Relaxed structures from a DFT study of S on As's site at the As core of the 30° Shockley partial in AlAs (F-43m)

They can include metastable forms and reference structures, such as a clean host or a free molecule. Learned potentials proposed many of the starting structures, and made any amorphous part.

The defect in the dipole's cell (Al288As287S, charge +1), relaxed in r2SCAN:
576
Lattice="21.4726 -19.6914 0.9582 20.3661 19.6914 -0.876 0 0 16.0645" pbc="T T T"
As 12.51 9.417 -0.377
Al 14.849 10.23 -0.254
Al 28.766 10.235 -0.313
As 17.216 6.142 -0.206
As 24.185 6.131 -0.177
Al 26.497 6.943 -0.232
Al 19.543 6.952 -0.173
As 19.515 9.412 -0.187
As 26.463 9.403 -0.235
Al 21.836 10.225 -0.182
As 14.876 12.693 -0.228
Al 17.209 13.509 -0.153
Al 24.153 13.497 -0.177
Al 24.257 3.672 -0.12
As 21.838 12.69 -0.146
As 17.277 15.969 -0.064
As 24.165 15.98 -0.099
Al 15.225 0.417 0.038
Al 22.067 0.398 0.026
Al 19.606 16.803 -0.042
As 12.968 -0.46 0.128
Al 26.909 -2.861 0.222
Al 13.019 -2.926 0.28
As 29.342 -6.951 0.382
As 31.693 -3.596 0.369
Al 10.746 -6.314 0.467
Al 31.671 -6.079 0.473
As 10.778 -3.897 0.474
As 8.398 -7.007 0.594
Al 6.095 -2.93 0.705
Al 34.048 -2.817 0.827
S 6.171 -0.429 0.845
Al 3.948 0.431 0.953
As 41.29 -0.426 1.064
Al 38.984 0.412 1.129
As 34.216 -0.374 1.226
As 4.263 2.862 1.202
Al 6.597 3.711 1.277
As 6.655 6.159 1.373
Al 34.546 3.749 1.476
As 34.585 6.199 1.512
As 32.238 3.022 1.634
Al 9.004 6.942 1.555
Al 11.348 10.27 1.609
As 9.569 -0.619 1.744
As 11.438 2.823 1.667
As 13.704 6.14 1.708
Al 29.953 7.008 1.657
As 29.936 9.458 1.676
Al 13.769 3.684 1.785
Al 27.724 3.68 1.827
As 20.706 6.133 1.842
As 27.662 6.143 1.769
Al 23.025 6.945 1.831
Al 16.04 6.956 1.79
As 16.021 9.415 1.766
As 22.991 9.406 1.822
Al 18.35 10.227 1.82
Al 25.306 10.215 1.781
As 25.295 12.678 1.815
As 30.082 -0.428 1.918
As 18.455 2.861 1.89
As 25.419 2.858 1.892
Al 20.776 3.675 1.902
As 18.364 12.688 1.856
Al 20.686 13.505 1.874
As 23.253 -0.423 2.036
Al 25.561 0.401 2.002
As 20.738 15.968 1.96
Al 23.051 16.795 1.95
As 16.296 -0.416 2.097
Al 11.772 0.415 2.06
Al 18.604 0.408 2.05
As 18.764 -16.817 2.208
Al 21.075 -15.985 2.169
As 21.144 -13.527 2.247
Al 21.139 -6.149 2.25
As 21.079 -3.693 2.179
Al 16.439 -2.873 2.209
Al 23.397 -2.876 2.182
Al 16.526 -12.69 2.308
Al 23.464 -12.707 2.255
As 16.531 -10.235 2.333
As 23.492 -10.248 2.282
Al 18.844 -9.422 2.286
Al 25.818 -9.429 2.325
As 18.822 -6.964 2.268
As 25.812 -6.971 2.295
As 14.138 -3.707 2.308
As 28.099 -3.688 2.27
Al 30.422 -2.829 2.306
Al 32.215 0.669 2.302
Al 14.182 -6.168 2.351
Al 28.14 -6.146 2.366
Al 9.57 -3.023 2.401
As 30.496 -10.275 2.468
Al 11.894 -9.455 2.465
As 11.88 -7.003 2.498
As 32.84 -6.944 2.513
Al 7.23 -6.2 2.605
Al 35.184 -6.157 2.728
As 7.247 -3.723 2.669
As 35.242 -3.696 2.815
Al 7.517 0.423 2.753
Al 37.594 -2.885 2.91
As 2.886 -0.431 2.963
Al 0.571 0.42 3.018
As 37.826 -0.43 3.113
Al 35.521 0.375 3.215
As 7.811 2.827 3.26
As 35.668 2.857 3.444
Al 33.431 6.995 3.541
Al 10.198 3.598 3.612
As 10.179 6.078 3.593
As 12.512 9.418 3.641
Al 31.143 3.824 3.675
As 31.1 6.26 3.662
Al 12.513 6.944 3.695
Al 28.774 10.251 3.696
As 14.942 2.857 3.832
As 28.888 2.86 3.824
As 17.21 6.133 3.812
As 24.19 6.135 3.837
Al 19.538 6.946 3.844
Al 26.502 6.956 3.78
As 19.513 9.406 3.829
As 26.469 9.417 3.779
Al 14.848 10.236 3.763
Al 21.834 10.221 3.835
As 14.869 12.701 3.79
Al 24.157 13.499 3.844
As 21.947 2.857 3.918
Al 17.278 3.676 3.881
Al 24.256 3.675 3.893
As 21.842 12.684 3.871
Al 17.202 13.511 3.867
As 24.211 15.967 3.921
As 26.688 -0.422 4.044
Al 22.092 0.401 4.033
Al 28.992 0.381 3.963
As 17.26 15.972 3.961
Al 19.587 16.804 3.981
As 19.79 -0.42 4.051
Al 15.08 0.41 4.073
As 22.231 -16.814 4.168
Al 17.602 -15.994 4.23
Al 24.557 -15.992 4.181
As 17.606 -3.696 4.213
As 24.575 -3.697 4.212
Al 19.914 -2.875 4.178
Al 26.898 -2.869 4.246
As 12.736 -0.428 4.187
As 17.668 -13.529 4.3
As 24.631 -13.533 4.26
Al 19.981 -12.706 4.262
Al 26.958 -12.702 4.333
As 20.001 -10.245 4.291
As 26.996 -10.241 4.346
Al 22.321 -9.427 4.286
As 15.353 -6.975 4.343
As 22.306 -6.969 4.266
Al 17.662 -6.153 4.278
Al 24.631 -6.154 4.29
Al 12.958 -2.883 4.3
As 13.068 -10.253 4.442
Al 15.374 -9.43 4.352
As 29.346 -6.946 4.398
As 31.708 -3.587 4.381
Al 29.332 -9.42 4.452
Al 10.689 -6.152 4.489
Al 31.676 -6.075 4.487
As 10.643 -3.657 4.505
As 8.387 -6.978 4.603
Al 6.158 -2.904 4.735
Al 34.085 -2.848 4.829
As 6.427 -0.437 4.796
Al 32.285 0.669 4.892
Al 4.089 0.425 4.955
As 41.235 -0.423 5.083
Al 38.93 0.413 5.16
As 4.267 2.874 5.22
As 34.426 -0.441 5.259
Al 6.608 3.684 5.28
As 6.665 6.144 5.376
Al 34.569 3.755 5.477
As 34.593 6.204 5.531
Al 9.005 6.943 5.566
Al 11.348 10.273 5.624
As 11.397 2.792 5.707
As 32.281 3.001 5.654
As 13.695 6.123 5.729
Al 29.946 7.019 5.685
As 29.931 9.467 5.694
Al 13.744 3.66 5.81
Al 27.714 3.685 5.816
As 27.657 6.147 5.782
Al 16.032 6.947 5.805
Al 23.026 6.942 5.846
As 16.018 9.408 5.78
As 22.99 9.4 5.838
Al 18.348 10.223 5.834
Al 25.304 10.208 5.799
As 25.291 12.666 5.837
As 18.462 2.86 5.904
As 25.411 2.858 5.905
Al 20.781 3.674 5.917
As 20.708 6.131 5.857
As 18.364 12.684 5.868
Al 20.685 13.505 5.886
Al 23.056 16.805 5.943
As 30.278 -0.362 5.96
Al 18.621 0.407 6.035
Al 25.528 0.401 6.033
As 20.742 15.967 5.966
As 16.32 -0.421 6.051
As 23.229 -0.426 6.064
As 18.75 -16.816 6.223
Al 21.065 -15.984 6.186
As 21.075 -3.694 6.202
Al 16.438 -2.877 6.208
Al 23.393 -2.878 6.202
As 21.14 -13.526 6.261
Al 16.531 -12.687 6.324
Al 23.461 -12.702 6.268
As 23.493 -10.243 6.295
Al 18.845 -9.42 6.305
Al 25.82 -9.421 6.344
As 18.82 -6.963 6.29
As 25.821 -6.96 6.312
Al 21.138 -6.15 6.269
As 14.138 -3.714 6.285
As 28.124 -3.666 6.283
Al 30.453 -2.792 6.318
Al 11.658 0.393 6.273
As 16.532 -10.231 6.355
Al 11.892 -9.457 6.448
As 11.88 -7.007 6.444
Al 14.184 -6.172 6.35
Al 28.151 -6.13 6.381
As 30.498 -10.274 6.482
As 32.838 -6.942 6.53
Al 7.23 -6.219 6.642
Al 9.535 -3.011 6.638
As 7.229 -3.768 6.726
Al 35.18 -6.154 6.754
As 35.229 -3.693 6.857
Al 37.579 -2.876 6.937
As 2.873 -0.419 6.92
Al 0.572 0.423 7.001
Al 7.377 0.451 6.959
As 37.779 -0.418 7.169
As 9.54 -0.604 7.256
Al 35.473 0.435 7.302
As 7.783 2.866 7.302
As 35.667 2.894 7.472
Al 10.17 3.62 7.637
As 10.175 6.095 7.61
Al 33.425 7.004 7.555
Al 31.121 3.762 7.666
As 31.109 6.216 7.668
Al 12.511 6.951 7.71
As 12.513 9.423 7.655
Al 28.765 10.235 7.719
As 14.965 2.861 7.844
As 28.854 2.885 7.83
As 17.216 6.142 7.827
Al 26.497 6.942 7.8
As 19.512 9.408 7.845
As 26.463 9.401 7.797
Al 14.851 10.233 7.778
As 14.876 12.695 7.804
Al 29.029 0.435 7.913
As 21.944 2.854 7.938
Al 17.288 3.688 7.893
Al 24.256 3.671 7.912
As 24.185 6.129 7.856
Al 19.543 6.95 7.859
Al 21.832 10.219 7.85
As 21.832 12.68 7.886
Al 17.208 13.51 7.879
Al 24.143 13.493 7.856
As 24.169 15.955 7.933
As 26.727 -0.412 8.032
As 17.274 15.97 7.969
Al 19.603 16.805 7.991
As 19.755 -0.417 8.077
Al 15.239 0.419 8.069
Al 22.066 0.398 8.059
As 22.229 -16.811 8.178
Al 24.554 -15.977 8.188
As 17.587 -3.69 8.231
As 24.584 -3.691 8.226
Al 19.9 -2.873 8.196
As 12.993 -0.459 8.157
Al 17.609 -15.987 8.253
As 17.672 -13.524 8.318
As 24.63 -13.521 8.272
Al 19.984 -12.703 8.28
Al 26.964 -12.713 8.34
As 20.005 -10.243 8.307
Al 22.325 -9.426 8.302
As 22.312 -6.967 8.281
Al 17.65 -6.149 8.296
Al 24.636 -6.149 8.305
Al 13.015 -2.923 8.313
Al 26.909 -2.861 8.254
As 26.998 -10.249 8.36
Al 15.362 -9.425 8.37
As 15.336 -6.966 8.362
As 29.343 -6.949 8.414
As 31.694 -3.595 8.402
As 13.047 -10.23 8.459
Al 29.331 -9.423 8.466
Al 10.742 -6.311 8.498
Al 31.672 -6.078 8.505
As 10.777 -3.897 8.504
As 8.398 -7.011 8.626
Al 6.096 -2.897 8.744
Al 34.049 -2.817 8.859
As 6.151 -0.422 8.883
Al 3.911 0.451 8.988
As 41.283 -0.423 9.095
Al 38.98 0.412 9.161
As 4.236 2.891 9.238
As 34.222 -0.373 9.259
Al 6.593 3.694 9.304
As 6.656 6.15 9.405
Al 34.547 3.749 9.508
As 34.585 6.2 9.544
Al 9.001 6.944 9.586
Al 11.348 10.272 9.641
As 11.441 2.824 9.696
As 32.239 3.023 9.666
As 13.707 6.143 9.74
Al 29.952 7.009 9.69
As 29.934 9.459 9.711
As 9.599 -0.612 9.789
Al 13.766 3.686 9.815
As 27.661 6.143 9.802
Al 16.041 6.957 9.822
As 16.022 9.416 9.799
Al 25.305 10.212 9.813
As 25.297 12.671 9.845
As 18.455 2.861 9.923
As 25.419 2.858 9.925
Al 20.776 3.675 9.934
Al 27.724 3.68 9.859
As 20.706 6.132 9.874
Al 23.024 6.943 9.864
As 22.991 9.402 9.854
Al 18.35 10.228 9.852
As 18.363 12.688 9.888
Al 20.683 13.506 9.903
As 30.084 -0.427 9.95
Al 25.561 0.401 10.035
As 20.737 15.968 9.99
Al 23.051 16.801 9.963
As 16.301 -0.415 10.133
As 23.253 -0.423 10.069
Al 11.788 0.411 10.083
Al 18.608 0.408 10.085
As 18.76 -16.817 10.239
Al 21.07 -15.983 10.2
As 21.079 -3.693 10.211
Al 16.438 -2.872 10.242
Al 23.397 -2.876 10.214
As 21.143 -13.525 10.278
Al 16.527 -12.691 10.34
Al 23.463 -12.702 10.286
As 23.492 -10.244 10.314
Al 18.844 -9.422 10.318
As 18.822 -6.965 10.3
As 25.813 -6.971 10.328
Al 21.14 -6.15 10.282
As 14.137 -3.706 10.341
As 28.099 -3.688 10.303
Al 30.423 -2.829 10.338
Al 32.218 0.669 10.334
As 16.531 -10.234 10.364
Al 25.819 -9.43 10.358
Al 14.18 -6.167 10.384
Al 28.141 -6.145 10.398
Al 9.564 -3.013 10.428
As 30.497 -10.273 10.5
Al 11.892 -9.453 10.498
As 11.878 -7.002 10.53
As 32.841 -6.942 10.545
Al 7.235 -6.207 10.645
As 7.253 -3.752 10.7
Al 35.185 -6.155 10.761
As 35.242 -3.695 10.848
Al 7.509 0.423 10.772
Al 37.595 -2.884 10.944
As 2.841 -0.425 11.001
Al 0.549 0.423 11.062
As 37.831 -0.43 11.152
Al 35.525 0.374 11.25
As 7.819 2.828 11.299
As 35.668 2.857 11.477
Al 10.189 3.602 11.633
As 10.182 6.082 11.622
Al 33.431 6.995 11.573
Al 31.144 3.824 11.707
As 31.101 6.259 11.694
Al 12.514 6.947 11.725
As 12.514 9.421 11.673
Al 28.775 10.249 11.735
As 17.21 6.133 11.844
Al 26.502 6.955 11.814
As 26.469 9.416 11.812
Al 14.849 10.237 11.795
As 14.869 12.702 11.823
As 14.94 2.858 11.864
As 28.888 2.859 11.856
Al 17.276 3.676 11.914
Al 24.256 3.675 11.925
As 24.19 6.135 11.87
Al 19.538 6.947 11.876
As 19.513 9.407 11.861
Al 21.834 10.221 11.865
As 21.842 12.684 11.9
Al 17.202 13.512 11.899
Al 24.157 13.499 11.865
As 24.212 15.967 11.94
Al 28.993 0.381 11.995
As 21.946 2.857 11.951
As 17.261 15.973 11.995
Al 19.589 16.804 12.01
As 19.791 -0.42 12.086
As 26.688 -0.422 12.077
Al 15.084 0.412 12.108
Al 22.092 0.401 12.066
As 22.221 -16.809 12.201
Al 24.544 -15.972 12.204
As 17.606 -3.696 12.245
As 24.575 -3.697 12.244
Al 19.914 -2.875 12.211
As 12.741 -0.427 12.221
Al 17.602 -15.994 12.264
As 17.669 -13.529 12.333
As 24.627 -13.518 12.297
Al 19.982 -12.706 12.295
As 20.001 -10.245 12.324
Al 22.321 -9.428 12.32
As 22.307 -6.969 12.299
Al 17.663 -6.153 12.31
Al 24.631 -6.154 12.322
Al 12.96 -2.882 12.334
Al 26.898 -2.869 12.278
Al 26.961 -12.707 12.363
As 26.998 -10.244 12.38
Al 15.375 -9.43 12.385
As 15.353 -6.975 12.375
As 29.346 -6.946 12.431
As 31.708 -3.587 12.414
As 13.068 -10.252 12.474
Al 29.332 -9.42 12.484
Al 10.689 -6.152 12.522
Al 31.676 -6.075 12.52
As 10.645 -3.657 12.531
As 8.389 -6.982 12.646
Al 6.158 -2.903 12.742
Al 34.086 -2.848 12.862
As 6.416 -0.435 12.865
Al 32.286 0.668 12.924
Al 4.084 0.428 12.959
As 41.237 -0.423 13.136
Al 38.931 0.413 13.204
As 4.261 2.875 13.237
As 34.428 -0.441 13.293
Al 6.605 3.674 13.299
As 6.666 6.135 13.412
Al 34.569 3.754 13.509
As 34.593 6.203 13.563
Al 9.005 6.94 13.594
As 11.388 2.796 13.737
As 32.281 3 13.686
Al 29.947 7.017 13.719
As 29.933 9.464 13.729
Al 11.347 10.271 13.656
Al 13.742 3.66 13.842
Al 27.714 3.684 13.848
As 13.693 6.123 13.76
As 27.657 6.147 13.815
Al 16.032 6.947 13.837
As 16.018 9.408 13.812
Al 25.304 10.209 13.831
As 18.461 2.861 13.937
As 25.411 2.858 13.938
Al 20.78 3.675 13.949
As 20.708 6.132 13.889
Al 23.026 6.943 13.878
As 22.99 9.403 13.87
Al 18.349 10.224 13.866
As 18.367 12.685 13.901
As 25.29 12.671 13.866
Al 20.688 13.505 13.914
As 30.279 -0.362 13.993
As 20.746 15.969 13.996
Al 23.059 16.801 13.955
As 16.316 -0.421 14.088
As 23.23 -0.426 14.097
Al 18.619 0.407 14.07
Al 25.529 0.401 14.066
Al 21.065 -15.984 14.219
As 21.076 -3.694 14.234
Al 16.44 -2.877 14.241
Al 23.393 -2.878 14.234
As 18.75 -16.816 14.259
As 21.14 -13.525 14.297
Al 23.461 -12.702 14.307
As 23.493 -10.242 14.332
Al 18.845 -9.421 14.337
As 18.821 -6.964 14.322
As 25.821 -6.961 14.344
Al 21.138 -6.151 14.302
As 14.14 -3.714 14.318
As 28.124 -3.667 14.315
Al 11.656 0.404 14.296
Al 16.532 -12.687 14.356
As 16.532 -10.232 14.386
Al 25.821 -9.422 14.375
Al 14.186 -6.173 14.383
Al 28.151 -6.13 14.413
Al 30.452 -2.792 14.35
As 30.497 -10.277 14.514
Al 11.893 -9.458 14.481
As 11.882 -7.008 14.477
As 32.838 -6.943 14.562
Al 7.226 -6.218 14.68
Al 9.545 -3.025 14.663
Al 35.18 -6.155 14.787
As 7.226 -3.748 14.752
As 35.229 -3.694 14.89
Al 37.579 -2.877 14.971
As 2.916 -0.423 14.958
Al 0.594 0.421 15.047
Al 7.368 0.432 14.989
As 37.776 -0.419 15.207
As 9.522 -0.618 15.292
Al 35.471 0.435 15.337
As 7.758 2.837 15.349
As 35.667 2.894 15.506
As 10.166 6.082 15.642
Al 33.425 7.003 15.587
Al 10.166 3.605 15.674
Al 31.122 3.76 15.698
As 31.11 6.213 15.7
Al 12.506 6.943 15.742
Al 29.029 0.434 15.945
As 14.962 2.859 15.876
As 28.854 2.885 15.862
Al 17.287 3.687 15.925
As 21.944 2.854 15.97
As 19.755 -0.417 16.109
As 26.727 -0.412 16.064
As 22.237 -16.813 16.212
Al 24.563 -15.989 16.212
Al 19.901 -2.873 16.228
Al 17.609 -15.987 16.287
As 24.633 -13.533 16.31
Al 19.983 -12.703 16.313
As 20.005 -10.243 16.34
Al 22.324 -9.425 16.337
As 22.312 -6.967 16.315
Al 17.652 -6.15 16.328
Al 24.636 -6.149 16.337
As 17.589 -3.691 16.263
As 24.584 -3.691 16.258
As 17.671 -13.525 16.352
Al 26.964 -12.714 16.368
As 26.997 -10.25 16.392
Al 15.364 -9.426 16.402
As 15.338 -6.967 16.394
As 13.048 -10.231 16.491
Al 29.331 -9.425 16.498
